Simulation summary

When the reaction Hf(NMe2)4 → C8H23HfN4* + H* (by C-H scission; Hf(NMe2)4 = tetrakis(dimethylamido)hafnium) at a full inhibitor layer of aniline (bound by aniline → C6H6N* + ½ H2; 2.0 per nm²), less one molecule per cell, on bare (110) face of tungsten (1.48 nm² supercell, gas pressure 10 Pa) is calculated with transition-state theory on r2SCAN+rVV10 (remark: not checked against measurements; an unconfirmed saddle; with estimated vibrations), the Arrhenius activation energy of the surface reaction starting from the adsorbed state at 250 °C is 0.40 eV, the lg(A/s⁻¹) for the forward reaction of the adsorbed reactant, T = 250 °C is 13.1, the base-10 logarithm of the unimolecular rate constant from the adsorbed state in s⁻¹ at 250 °C is 9.2, the log10 of the back-reaction rate constant in s⁻¹ at 250 °C is -3.9 and the log10 of the fraction of impinging molecules that react at 250 °C is 0.0. When an N atom (bonded to 2 C and Ti; N-C 1.45 Å, N-Ti 1.99 Å) of intact adsorbed Ti(NMe2)4 on clean (110) surface of RuAl (adsorbed at a surface density of 1.00 × 10¹⁴ per cm²) is calculated with RPBE ΔSCF on r2SCAN+rVV10 geometries (remark: not checked against measurements; the hole is probably overscreened in this small cell; a charge-transfer final state, so the main line may lie higher), the N 1s BE shift vs. N bonded to 2 C and Ti in Ti(NMe2)4(g) (adsorbate-free surface WF added) is -0.51 eV. We ran ωB97M-V//ωB97X-D3(BJ) on the gas-phase dissociation SnMe3⁺ → SnMe2 + CH3⁺ (remark: not checked against measurements) and found that its energy change on dissociation at 0 K is 5.10 eV. We ran LAK on r2SCAN geometries on an In atom (bonded to 6 O; 3.85 Å from the defect) at an O vacancy holding two H (charge 0; as two H on metals; the missing O was bonded to 1 Ga and 3 Zn; nearest metals Ga at 1.8 Å, Zn at 2.0 Å, Zn at 2.2 Å, Zn at 2.2 Å and Ga at 3.0 Å) in amorphous In-Ga-Zn-O (In:Ga:Zn = 1:3:2) (remark: such values missed their lab check, which had only other elements; a learned potential made the glass; the sign means little, as η is near 1) and found that its ¹¹⁵In quadrupolar coupling constant C_Q is -283 MHz. We ran transition-state theory on r2SCAN+rVV10 on (cyclopentadienyl)tris(dimethylamido)hafnium adsorbed on a full inhibitor layer of butanoic acid (bound by nPrCOOH + NH2* → C4H7O2* + NH3; 4.3 per nm²), less one molecule per cell, on a-Si3N4 with 4.3 NH2/nm² and 4.3 NH/nm² (A = 1.16 nm² per cell) (remark: not checked against measurements; one patch of a glass that a learned potential made; the slab has a lower form; with estimated vibrations) and found that its Arrhenius activation energy E_a,des for desorption of the intact molecule, T = 250 °C is 0.77 eV, its lg(A/s⁻¹) for desorption of the undissociated molecule, T = 250 °C is 19.1, its base-10 logarithm of the rate constant for desorption of the intact molecule in s⁻¹ at 250 °C is 11.7 and its base-10 logarithm of the rate constant for desorption of the intact molecule in s⁻¹ at 350 °C is 12.9. When niobium boride (Nb3B4) [Immm] is calculated with RPBE//rev-vdW-DF2 (remark: not checked against measurements), the harmonic formation enthalpy at 298 K is -0.797 eV/atom. We ran r²SCAN on W at the (11-22)[1-100] symmetric tilt boundary in hexagonal close-packed Ru (GB solute coverage = 1.06 atoms nm⁻²) (remark: this method missed its lab check) and found that its min. E_seg, E(most stable segregation site) − E(most stable site in bulk Ru) is -0.16 eV. We ran PBE0-D3(BJ)/SMD//B3LYP-D4 on Ti–N bond scission by H3PO4(aq) in the Ti(OH)3-NH2 cluster model of an oxidized Ti nitride surface (microsolvated by 3 extra waters, 1 mol/L etchant, metal binds the entering ligand first) (remark: this method missed its lab check; includes the metal's uptake of water; the metal may hold too few waters) and found that its G(product complex) − G(separated reactants) at 25 °C is -62.3 kJ/mol. When gaseous TiCl2(NMe2) (name: dichloro(dimethylamido)titanium) is calculated with ωB97M-V//ωB97X-D3(BJ), the ΔE for cation relaxation from the neutral equilibrium structure is -0.21 eV and the anion relaxation energy (E_relaxed − E_neutral geometry) is -0.39 eV. We ran rev-vdW-DF2 on SiF* → F* + Si* on Si-terminated IrSi(011) (b < a < c setting) and found that its F-Si bond length in the transition state (breaking bond) is 1.75 angstrom, its absolute value of the transition-state imaginary frequency, frozen slab is 111 cm-1, its q_ads(TS), net Bader charge is 0.41 e and its ZPE(TS) − ZPE(reactant state) is -0.03 eV. When an O atom (of a hydroxyl; neighbours In at 2.10 Å (which has 4 O), In at 2.13 Å (5 O); H at 0.983 Å; 0.98 Å from the defect) at interstitial H (charge +1; as a hydroxyl; nearest metals In at 2.7 Å, In at 2.8 Å, In at 3.1 Å, In at 3.2 Å and In at 3.2 Å) in amorphous In2O3 is calculated with LAK on r2SCAN geometries (remark: such values missed their lab check; a learned potential made the glass; includes a lasting rearrangement of the glass; the sign means little, as η is near 1), the ¹⁷O quadrupolar coupling constant C_Q is 6.32 MHz and the η_Q is 0.98. We ran CCSD(T)//ωB97X-D3(BJ) on the vapor-phase elimination of atomic F from GeF4 to give GeF3 (remark: not checked against measurements) and found that its bond dissociation energy at 0 K is 5.43 eV. We ran HSE06 on r2SCAN geometries on an H atom (of a hydroxyl; nearest O at 0.967 and 2.73 Å; its O has Ga at 1.92 Å (which has 4 O), Ga at 1.96 Å (4 O)) at an O vacancy holding two H (charge +2; as one H on metal and a hydroxyl; the missing O was bonded to 2 In and 1 Ga; nearest metals Ga at 1.7 Å, In at 2.0 Å, In at 2.4 Å, Ga at 3.3 Å and Zn at 3.8 Å) in reduced-density amorphous InGaZnO4 (ρ = 4.75 g cm⁻³) (remark: such values missed their lab check, which had only other elements; a learned potential made the glass) and found that its ²H C_Q is 0.298 MHz and its η_Q is 0.10. When F2 adsorbed on the bare (0001) facet of Ti (coverage 0.84 per nm², reacted: split into 2 × F (on Ti), 1 F-F bond opened) is calculated with r2SCAN+rVV10 (remark: the slab's magnetism is unchecked; the slab's magnetism is probably much exaggerated), the non-local van der Waals contribution to the adsorption energy is -0.15 eV. When the electron-induced breakup of a free W(PF3) molecule into atomic tungsten, the PF3⁺ cation and 2 outgoing electrons is calculated with B2GP-PLYP-D3(BJ)//ωB97X-D3(BJ) (remark: not checked against measurements; includes a large, rough spin-orbit shift; a ground state's spin is unsure), the thermochemical threshold at 0 K is 12.41 eV. When Si at the Zr position neighboring interstitial O in m-zirconia (ground-state configuration in each charge state) is calculated with HSE (remark: not checked against measurements), the E_f(strained) − E_f(unstrained) for q = -2 at E_F = E_VBM, hydrostatic ΔV/V_0 = -1.5% is -49 meV, the E_f(strained) − E_f(unstrained) for q = -2 at E_F = E_VBM, hydrostatic ΔV/V_0 = +1.5% is 73 meV, the change in defect formation energy at -2% biaxial strain in the (001) plane for charge state -2, with the Fermi level at the VBM is 54 meV, the change in defect formation energy at +2% biaxial strain in the (001) plane for charge state -2, with the Fermi level at the VBM is -18 meV, the change in defect formation energy at -1% strain under uniaxial stress along [100], charge state -2, Fermi level at the VBM is 10 meV and the change in defect formation energy at +1% strain under uniaxial stress along [100], charge state -2, Fermi level at the VBM is -12 meV.